Simulation summary

## MoRu4Co [P-6m2]
r²SCAN+rVV10 results
remark: doubtful: it includes the strain energy of another functional's geometry
formation energy: 0.11 eV per atom

## trigonal Na3Ba3PBi2 [P31m], neutral Bi-site vacancy, supercell size: 27 atoms
DFT (r2SCAN) results
average displacement of first-nearest-neighbor atoms away from the defect site: 0.030 Å
maximum host-atom displacement: 0.045 Å

## tetragonal yttrium nickel arsenide YNi4As2 [P42/mnm], (001) facet, 9.3 Å thick
DFT (r2SCAN) results
calculated electronic band gap: 0.00 eV

## cubic scandium nickel antimonide ScNi2Sb [Fm-3m], substitutional Si impurity at the Sb site, 1 of 8 replaced
WC results
density of electronic states g(E) within roughly 0.4 eV on either side of the Fermi level: 0.498 states/eV per atom

## trigonal Sr-Rh-Ag compound Sr6Rh2Ag [P-31m]
DFT (PBEsol) results
density of electronic states g(E) within roughly 0.4 eV on either side of the Fermi level: 0.571 states/eV per atom

## tetragonal In2AlAsSb2 [I-4m2]
DFT (r2SCAN) results
average volume per atom: 30.9 A^3/atom

## rhombohedral Ti-V compound TiV7 [R-3m], neutral vanadium-site vacancy (next to 1 Ti and 13 V), supercell size: 32 atoms
HISS results
density of electronic states g(E) within roughly 0.4 eV on either side of the Fermi level: 0.972 states/eV per atom

## palladium nickel phosphide PdNi2P, (010)-cut slab, slab thickness of about 8 Å, indexed in the ordered cell, Pd atoms nearest the surface replaced with Li
hybrid DFT (HSE06) results
calculated electronic band gap: 0.00 eV

## NbNi2Al [P4/mmm], (110) surface, 5.9 Å film
hybrid DFT (HSE06) results
work function: 4.33 eV

## VW2Si6 [I4/mmm], Nb substituting for V, 1 in 4
hybrid DFT (HSE06) results
ΔE_sub: 0.03 eV

## monoclinic potassium lithium magnesium oxide KLiMgO2 [C2/m]
PBEsol+D3(BJ) results
calculated maximum bandgap in the neighbourhood of the Fermi energy: 3.469 eV
calculated gap between the highest occupied and lowest unoccupied levels: 3.469 eV

## tetragonal Sr-Sc-Pd-Al compound SrScPd2Al [I-4m2], (100) facet, 6.4 Å thick
hybrid DFT (HSE06) results
remark: doubtful: it includes the strain energy of another functional's geometry
γ_surf: 1.03 J/m^2

## trigonal dysprosium aluminum silicide DyAl2Si2 [P-3m1]
hybrid DFT (HSE06) results
remark: not the ground state
density of electronic states g(E) within roughly 0.2 eV on either side of the Fermi level: 0.288 states/eV per atom
DOS spin polarization near EF: 10.78 %
largest single-site spin moment (m_max): 5.066 μB

## Zr-Ti-Zn compound Zr3Ti2Zn, (110)-cut slab, roughly 9 angstroms thick
DFT (PBEsol) results
density of electronic states g(E) within roughly 0.2 eV on either side of the Fermi level: 1.470 states/eV per atom

## CdAl4As4S [R3m], Ge substituting for Al (site 3 of 4), 1 in 16
MS-B86bl results
remark: doubtful: the moment doesn't fit the electron count, so bands are partly filled on this k-mesh
total magnetization of the cell: 0.754 μB
largest single-site spin moment (m_max): 0.116 μB

## Ag8As [I4/mmm]
MACE-MPA-0 (machine-learned potential) results
remark: without LO-TO splitting
ω_max(Γ): 129 cm-1